First-principles data

| Compound | Case | Theory | Remark | Average magnitude of C_Q = e²qQ/h for ¹¹⁵In over the 11 sites with In–O coordination number 5 [MHz] |
|---|---|---|---|---|
| amorphous In-Ga-Zn oxide (In:Ga:Zn = 10:1:1) | metal with a share of the trapped electrons at an O vacancy (charge 0) | r²SCAN | such values missed their lab check, which had only other elements; a learned potential made the glass; some sites may ionize in a larger cell; some sites include a lasting rearrangement of the glass | 170 |